1. MoSn3S4Te4 (space group No. 8), point defect Bi(Te) (4-fold site), 1 in 8: rMS-RPBEl (remark: doubtful: it includes the strain energy of another functional's geometry) substitution energy 0.2 eV
2. Sc8AgAu3Hg2Al2 (space group Cm): GGA-PBEsol density of states within about 0.4 eV of the Fermi level 0.842 states/eV per atom, highest zone-centre vibration of the computed cell 298.7 cm⁻¹, energy of mixing from Sc4Ag2HgAl and Sc4Au2HgAl in the R-3m structure -1.326 meV/atom
3. Ag2Cu (space group No. 164), point defect Pb(Ag) (site 2 of 3), 1 in 24: HSE06 density of states within about 0.4 eV of the Fermi level 0.240 states/eV per atom
4. Ba2RuO2Se2 (space group C2/m), (010) surface, 10.0 Å film: r²SCAN+D3(BJ)-ATM (remark: doubtful: it includes the strain energy of another functional's geometry) surface energy 0.8 J/m2